Computed values

Task: estimate the HSE06 result for a free-standing 2D crystal of InSiTeS<sub>2</sub> (remark: doubtful: the cell and its end members may not have kept one structure).
Answer: E<sub>mix</sub> (reference: InSiTe<sub>3</sub> and InSiS<sub>3</sub> sheets of the same type) 12.29 meV atom⁻¹

Task: estimate the PBEsol result for a free-standing 2D crystal of In<sub>2</sub>Si<sub>2</sub>Te<sub>5</sub>S (remark: doubtful: the cell and its end members may not have kept one structure).
Answer: E<sub>mix</sub> (reference: InSiTe<sub>3</sub> and InSiS<sub>3</sub> sheets of the same type) 10.62 meV atom⁻¹

Q: What does HSEsol give for a free-standing 2D crystal of In<sub>2</sub>Si<sub>2</sub>TeS<sub>5</sub> (remark: doubtful: it includes the strain energy of another functional's geometry)?
A: The E<sub>mix</sub> (reference: InSiTe<sub>3</sub> and InSiS<sub>3</sub> sheets of the same type) is 14.46 meV atom⁻¹.